| Formula | Case | Method | Remark | Result |
|---|---|---|---|---|
| a-SiO<sub>2</sub> with an OH site density of 4.1 sites/nm² | reaction O-H* + Ru(EtCp)2 → O-Ru(EtCp)* + EtCpH (Ru(EtCp)2 = bis(ethylcyclopentadienyl)ruthenium) at a full inhibitor layer of tris(dimethylamino)(methyl)silane (bound by SiMe(NMe2)3 + H* → SiC5H15N2* + C2H7N; 1.4 per nm²), less one molecule per cell,, supercell area of 1.45 nm² | rev-vdW-DF2//r2SCAN+rVV10 | not checked against measurements; one patch of a glass that a learned potential made; the slab has a lower form | apparent barrier (transition state vs. separated reactants) 1.04 eV; transition-state energy relative to the adsorbed state 2.11 eV; reaction energy to the adsorbed products, relative to the separated reactants -0.19 eV; energy of the separated products relative to the separated reactants 1.72 eV |
| β-Si3N4(0001) with 6.0 OH and 6.0 NH per nm², carrying the product of O-H* + MoO2Br2 → O-MoO2Br* + HBr | reaction MoO2Br* + H2 → MoHOBr(OH)*, supercell area of 1.50 nm² | rev-vdW-DF2//r2SCAN+rVV10 | not checked against measurements; the reference surface relaxed to a lower form; the slab has a lower form | apparent barrier (transition state vs. separated reactants) 1.54 eV; reaction energy to the adsorbed products, relative to the separated reactants 0.38 eV |
| a-HfO<sub>2</sub> with an OH site density of 6.7 sites/nm² | reaction [C4H9O3P]H* + Hf(NEtMe)4 → [C4H9O3P]Hf(NEtMe)3* + HNEtMe (Hf(NEtMe)4 = tetrakis(ethylmethylamido)hafnium) at a full inhibitor layer of butylphosphonic acid (bound by BuPO3H2 + OH* → PC4H10O3* + H2O; 3.3 per nm²), less one molecule per cell,, supercell area of 1.19 nm² | ωB97M-V//r2SCAN+rVV10 | not checked against measurements; an unconfirmed saddle; one patch of a glass that a learned potential made | apparent barrier (transition state vs. separated reactants) -0.80 eV; transition-state energy relative to the adsorbed state 0.63 eV |
| clean (0001) facet of Ru | reaction MoO2Cl2 → MoO2Cl2* (between the inhibitors) at a full inhibitor layer of ethanol (bound by EtOH → C2H5O* + ½ H2; 5.7 per nm²), less one molecule per cell,, supercell area of 1.57 nm² | r2SCAN+rVV10 | not checked against measurements; the inhibitors move aside, over an unknown barrier; the top may be a constrained point on the way into the layer | apparent barrier (transition state vs. separated reactants) -0.69 eV |
| clean (110) facet of W | reaction Hf(MeCp)2Me(OMe) → C14H19HfO* + H* (by C-H scission; Hf(MeCp)2Me(OMe) = methoxo(methyl)bis(methylcyclopentadienyl)hafnium) at a full inhibitor layer of ethanol (bound by EtOH → C2H5O* + ½ H2; 6.7 per nm²), less one molecule per cell,, supercell area of 1.48 nm² | optB88-vdW//r2SCAN+rVV10 | not checked against measurements; the reference layer relaxed to a lower form | apparent barrier (transition state vs. separated reactants) 1.46 eV; transition-state energy relative to the adsorbed state 2.31 eV; shift of the transition-state energy by the inhibitor, inhibited less uninhibited surface, each at its best site 3.70 eV |